First-principles data

compound & space group & system & method & out-of-plane strain ε$_⊥$ for the (0001) orientation [%] \\
\hline
SrCaNCl & R3m & (0001) in-plane biaxial strain of +1.2% & GGA-PBE & -0.628 \\
ordered Ge$_{1.5}$Si$_{1.5}$N$_4$ & P-6 & (0001) in-plane biaxial strain of -3% & GGA-PBEsol & 1.465 \\
beta-Si$_3$N$_4$ & - & (0001) in-plane biaxial strain of -1% & GGA-PBE & 0.426 \\
ordered CuIn$_{0.25}$Ga$_{0.75}$O$_2$ & P-3m1 & (0001) in-plane biaxial strain of +1.5% & GGA-PBE & -0.691 \\
TiBi2AlO6 & R-3 & -1.2% biaxial strain in the (0001) plane & GGA-PBEsol & 1.100 \\
ZnSnO$_3$ & R32 & (0001) in-plane biaxial strain of -1.2% & GGA-PBE & 0.996 \\
CuPt-ordered InP$_{0.5}$As$_{0.5}$ & - & (0001) in-plane biaxial strain of -1.5% & GGA-PBE & 0.859 \\
Mg3Ir & P63/mmc & +3% biaxial strain in the (0001) plane & GGA-PBEsol & -1.122 \\